formula	symmetry	method	300 K mean free path of conduction electrons [nm]
Pd4Cu3Zn	Im-3m, cubic	phonons alone in PBEsol, at 300 K	52.5